Simulation summary

Formula; Symmetry; Theory; Remark; Energy of mixing from Cd4SSe2Te and Zn4SSe2Te in the Amm2 structure [meV/atom]
ordered Zn0.75Cd0.25S0.25Se0.5Te0.25; No. 6; hybrid DFT (HSE06); doubtful: it includes the strain energy of another functional's geometry; 17.15
ordered Zn0.125Cd0.875S0.25Se0.5Te0.25; No. 44; B3LYP; doubtful: it includes the strain energy of another functional's geometry; 21.32
ordered Zn0.625Cd0.375S0.25Se0.5Te0.25; No. 8; hybrid DFT (HSE06); -; 17.50